{"compound": "Tl2(IO3)3", "space_group": "P-1", "method": "r²SCAN shifted to the HSE06 gap", "onset of direct absorption at 1 per μm [eV]": 3.20, "computed onset above band gap [eV]": 0.24, "onset of direct absorption at 10 per μm [eV]": 4.04, "direct absorption at 589 nm [per μm]": 0.00, "efficiency of an ideal solar cell 0.5 μm thick by direct absorption [%]": 2.6}
{"compound": "LaIrBN", "space_group": "P4/nmm", "method": "r2SCAN", "nearest neighbours (B–N) [Å]": 1.49, "nearest neighbours (Ir–B) [Å]": 2.22, "nearest neighbours (La–N) [Å]": 2.50}
{"compound": "SrCeMoN4", "space_group": "P21/m", "method": "r2SCAN", "r2SCAN gap without the coupling [eV]": 1.30}
{"compound": "C20H16N2O", "space_group": "P-1", "method": "r²SCAN+SOC", "valence spin splitting [meV]": 0.00, "valence spin splitting coefficient α [eV Å]": 0.00, "conduction spin splitting [meV]": 0.00, "conduction spin splitting coefficient α [eV Å]": 0.00}
{"compound": "Ca2Y2In3", "space_group": "R-3m", "method": "r2SCAN", "permittivity at 633 nm (ε1)": -2.5, "permittivity at 633 nm (ε2)": 18}
{"compound": "C2H5O6P", "space_group": "P2_1/c", "method": "r²SCAN+rVV10", "nearest neighbours (H–O) [Å]": 1.01, "nearest neighbours (C–H) [Å]": 1.09, "nearest neighbours (C–O) [Å]": 1.23, "nearest neighbours (P–O) [Å]": 1.50}
{"compound": "MgAlCrS4", "space_group": "Imma", "method": "r2SCAN", "electron density of states mass [m_e]": 1.4, "effective density of conduction states at 300 K [per cm³]": 4.3e+19, "distance to the next conduction band of its spin [eV]": 0.00, "hole mass [m_e]": 2.9, "hole density of states mass [m_e]": 3.3, "effective density of valence states at 300 K [per cm³]": 1.5e+20}
{"compound": "Cu4Au4In", "space_group": "I4/m", "method": "r2SCAN", "quadrupole coupling size (In) [MHz]": 63.4, "highest NQR line (In) [MHz]": 10.6}
{"compound": "Ag2MgGeO4", "space_group": "I-4", "method": "r2SCAN", "electron mass (in the ab plane) [m_e]": 0.32, "electron mass (along c) [m_e]": 0.32}
{"compound": "La3BiTe2", "space_group": "P-3m1", "method": "r²SCAN+rVV10", "resistivity times mean free path along worst axis [×10⁻¹⁶ Ω m²]": 26.4}
{"compound": "NaTl2MoF6", "space_group": "Fm-3m", "method": "r²SCAN+U", "mean spins with what they induce (Mo) [μB]": 3}
{"compound": "YbRh2Si2", "space_group": "I4/mmm", "method": "r2SCAN", "mean Bader charge (Yb) [e]": 1.51, "mean Bader charge (Rh) [e]": -1.06, "mean Bader charge (Si) [e]": 0.30}
{"compound": "Co3Pd5", "space_group": "Cmmm", "method": "r2SCAN", "states at the Fermi level [per eV per atom]": 0.65}
{"compound": "Li4MnV3(PO4)4", "space_group": "Pm", "method": "r²SCAN+U shifted to the HSE06 gap", "onset of direct absorption at 1 per μm [eV]": 4.45, "computed onset above band gap [eV]": 0.51, "onset of direct absorption at 10 per μm [eV]": 7.91, "direct absorption at 589 nm [per μm]": 0.00, "efficiency of an ideal solar cell 0.5 μm thick by direct absorption [%]": 0.0}
{"compound": "silver indium diselenide", "space_group": "P3m1", "method": "r²SCAN+rVV10", "electrons per atom (filled shells, Ag 4d)": 9.8, "band centre from the Fermi level (filled shells, Ag 4d) [eV]": -3.84, "electrons per atom (filled shells, In 5s)": 1.1, "band centre from the Fermi level (filled shells, In 5s) [eV]": -6.89, "electrons per atom (filled shells, In 5p)": 1.5, "electrons per atom (filled shells, Se 4p)": 4.6}
{"compound": "C12H7FeNO3S3", "space_group": "P2_1", "method": "r²SCAN+rVV10", "hole mass (along b) [m_e]": 5.9, "hole mass (at 6° from the normal to the bc plane) [m_e]": 6.7, "hole mass (at 6° from c) [m_e]": 14}
{"compound": "Na3In(PO4)2", "space_group": "P2_1/c", "method": "r2SCAN", "electrons per atom (filled shells, In 5s)": 0.5, "band centre from the valence band top (filled shells, In 5s) [eV]": -6.19, "electrons per atom (filled shells, In 5p)": 0.8, "band centre from the valence band top (filled shells, In 5p) [eV]": -4.67, "electrons per atom (filled shells, P 3p)": 1.1, "band centre from the valence band top (filled shells, P 3p) [eV]": -4.73}
{"compound": "Ca2Ag4F9", "space_group": "C2/c", "method": "r2SCAN", "mean Bader basin volume (Ag) [Å³]": 18.7, "mean Bader basin volume (Ca) [Å³]": 11.6, "mean Bader basin volume (F) [Å³]": 13.6}
{"compound": "HfZrCuIn", "space_group": "P4mm", "method": "r2SCAN", "field gradient Vzz (In) [×10²¹ V/m²]": -10.7, "field gradient's asymmetry (In)": 0.00, "quadrupole coupling size (In) [MHz]": 200, "highest NQR line (In) [MHz]": 33.4}
{"compound": "CdSe", "space_group": "Pm-3n", "method": "r²SCAN+rVV10", "mean electron effective mass [electron masses]": 0.13, "experiment": "CdSe (P63mc): electron mass = 0.13 m_e (mean value)"}
{"compound": "VMoB", "space_group": "Pnma", "method": "r2SCAN", "wavelength (dip in reflectance) [nm]": 420, "reflectance (dip in reflectance) [%]": 51}
{"compound": "Fe2Co3Pt3", "space_group": "Pmmm", "method": "r2SCAN", "electrons per atom (filled shells, Fe 3d)": 6.5, "band centre from the Fermi level (filled shells, Fe 3d) [eV]": -3.50, "electrons per atom (filled shells, Co 3d)": 7.7, "band centre from the Fermi level (filled shells, Co 3d) [eV]": -2.56, "electrons per atom (filled shells, Pt 5d)": 9.1, "band centre from the Fermi level (filled shells, Pt 5d) [eV]": -3.83}
{"compound": "V9Cu", "space_group": "Cmmm", "method": "r2SCAN", "states at the Fermi level per eV per atom of its element (V 3d)": 1.22, "states at the Fermi level per eV per atom of its element (Cu 3d)": 0.14}
{"compound": "Sr2LaIr", "space_group": "Amm2", "method": "r²SCAN+rVV10", "field gradient Vzz (La) [×10²¹ V/m²]": 10.1, "field gradient's asymmetry (La)": 0.31, "quadrupole coupling size (La) [MHz]": 50.3, "highest NQR line (La) [MHz]": 10.7}